First-principles data

Ge₂N₂O (Imm2, #44), +0.8% equibiaxial strain in (001) | HSE06 | calculated smallest direct gap: 4.481 eV
SO₂ (P2₁2₁2₁, #19), P = 2 GPa | HSE06+D3(BJ) | calculated smallest direct gap: 4.330 eV
BaSr₂CaTe₄ (Cmmm, #65) | HSE06 | calculated smallest direct gap: 2.354 eV
AgLiZnTe₂ (P3m1, #156) | HSE06 | calculated smallest direct gap: 1.464 eV